{"compound": "CsRb", "space_group": "Pm-3m", "system": "(110) surface, 16.3 Å film", "method": "PBE", "mean distance to the closest neighbouring atom [Å]": 5.066, "film thickness measured between the outermost atomic centers [Å]": 12.61, "shortest interatomic distance [Å]": 5.061}
{"compound": "rhombohedral Bi", "space_group": "R-3m", "system": "(11-20) surface, 11.5 Å thin film", "method": "PBE", "mean distance to the closest neighbouring atom [Å]": 3.005, "film thickness measured between the outermost atomic centers [Å]": 8.804, "shortest interatomic distance [Å]": 2.931}
{"compound": "MgSn3O4", "space_group": "I4mm", "system": "sheet, 2 layers", "method": "r²SCAN+D3(BJ)", "mean distance to the closest neighbouring atom [Å]": 2.068, "thickness between the outermost atoms [Å]": 6.942, "average interlayer spacing [Å]": 4.650}
{"compound": "Pt2Sn3", "space_group": "P63/mmc", "system": "(0001) surface, 6.5 Å film", "method": "PBEsol", "mean distance to the closest neighbouring atom [Å]": 2.696, "film thickness measured between the outermost atomic centers [Å]": 4.423, "shortest interatomic distance [Å]": 2.655}
{"compound": "trigonal Cu2Al3 intermetallic", "space_group": "P-3m1", "system": "(10-10) surface, 3.6 Å thin film", "method": "PBE", "mean distance to the closest neighbouring atom [Å]": 2.504, "film thickness measured between the outermost atomic centers [Å]": 2.373, "shortest interatomic distance [Å]": 2.504}
{"compound": "rhombohedral ordered Sc0.5In0.5N", "space_group": "R-3m", "system": "(11-20) surface, 9.9 Å thin film", "method": "PBE", "mean distance to the closest neighbouring atom [Å]": 2.167, "film thickness measured between the outermost atomic centers [Å]": 8.144, "shortest interatomic distance [Å]": 2.073}
{"compound": "tetragonal CuSnO2 (copper tin oxide)", "space_group": "P4mm", "system": "atomically thin sheet, 1 ML", "method": "PBE+D3(BJ)", "mean distance to the closest neighbouring atom [Å]": 2.022, "thickness between the outermost atoms [Å]": 1.562, "length of lattice vector a [Å]": 3.821}
{"compound": "tetragonal Th2Cu intermetallic", "space_group": "I4/mcm", "system": "(101) surface, 4.4 Å thin film", "method": "r²SCAN", "mean distance to the closest neighbouring atom [Å]": 2.790, "film thickness measured between the outermost atomic centers [Å]": 2.788, "shortest interatomic distance [Å]": 2.611}
{"compound": "monoclinic Ge2 O6 Ti1", "space_group": "C2/c", "system": "(001) surface, 5.2 Å thin film", "method": "PBEsol", "mean distance to the closest neighbouring atom [Å]": 1.792, "film thickness measured between the outermost atomic centers [Å]": 4.988, "shortest interatomic distance [Å]": 1.755}
{"compound": "monoclinic ordered Sn0.5Ge0.5O2", "space_group": "P21/c", "system": "(010) surface, 7.5 Å thin film", "method": "PBE", "mean distance to the closest neighbouring atom [Å]": 1.889, "film thickness measured between the outermost atomic centers [Å]": 6.781, "shortest interatomic distance [Å]": 1.771}
{"compound": "orthorhombic PtNi2 intermetallic", "space_group": "Immm", "system": "(001) surface, 15.5 Å thin film", "method": "PBEsol", "mean distance to the closest neighbouring atom [Å]": 2.507, "film thickness measured between the outermost atomic centers [Å]": 13.92, "shortest interatomic distance [Å]": 2.482}
{"compound": "cubic NiMg intermetallic", "space_group": "Pm-3m", "system": "(110) surface, 12.8 Å thin film", "method": "PBEsol", "mean distance to the closest neighbouring atom [Å]": 2.568, "film thickness measured between the outermost atomic centers [Å]": 11.18, "shortest interatomic distance [Å]": 2.492}